Simulation summary

formula & case & method & remark & shortest N-H bond distance [angstrom] & largest bonded N–H distance [angstrom] & d_N-Si [angstrom] & substrate–adsorbate bond distance d(N–W) [angstrom] \\
\hline
amorphous Si3N4 (NH2: 4.3 nm⁻², NH: 4.3 nm⁻²) & surface N atom (bonded to 2 H and Si, and to W of the adsorbate; level with the adsorbate-free surface's top heavy atom) beside intact adsorbed WF6, coverage 0.86 per nm² & r2SCAN+rVV10 & one small patch, and a learned potential made the glass; the surface is metastable, as it has a lower form; partly dissociated, with a bond stretched by over 18% & 1.01 & 1.02 & 1.77 & 2.31 \\